Simulation summary

formula  symmetry  method  net moment [μB per atom]
ScTi4In5  P4/mmm  optB88-vdW  0.00
ZrV3C2N2  P-6m2  DFT-PBEsol  0.18